Computed values

SrRhF<sub>5</sub> in P2<sub>1</sub>/c
functional: r2SCAN + spin-orbit coupling
valence-band spin splitting: 0.00 meV
coefficient α of the SOC-induced valence-band spin splitting: 0.00 eV Å
conduction-band spin splitting: 0.00 meV
coefficient α of the linear-in-k spin splitting in the conduction band: 0.00 eV Å

C<sub>18</sub>H<sub>34</sub>N<sub>4</sub>O<sub>10</sub>U in P-1
functional: r2SCAN + spin-orbit coupling
valence-band spin splitting: 0.00 meV
coefficient α of the SOC-induced valence-band spin splitting: 0.00 eV Å
conduction-band spin splitting: 0.00 meV
coefficient α of the linear-in-k spin splitting in the conduction band: 0.00 eV Å